{"compound": "cubic indium phosphide", "space_group": "#216", "system": "Ta replacing In, in the q = +2 charge state", "method": "r2SCAN", "Ta–P distance to the 4 nearest P neighbors [Å]": 2.41, "Ta–P bond-stretching stiffness for each of the 4 P atoms closest to Ta [eV/Å²]": 9.8}